First-principles data

crystal  symmetry  system  theory  mixing energy [meV/atom]  interaction parameter [eV per shared site]  density [g/cm³]  volume above Vegard's law [%]
Zn0.875Mg0.125GeO3  R-3  random-alloy phase  r2SCAN  -0.4  -0.020  6.10  0.0